DFT results

The reaction 1/2 O2(g) → O(surface) on bare Al(111) following oxygen adsorption, 10.9 × 10¹⁴ cm⁻² O added (0.83 nm² slab cell) was studied in RPBE//r2SCAN+rVV10 (remark: r2SCAN+rVV10 missed its lab check), where its mean energy of reaction for building up this coverage from zero equals -4.18 eV and its coverage-averaged reaction energy, 7.3 nm⁻² → this coverage equals -4.32 eV.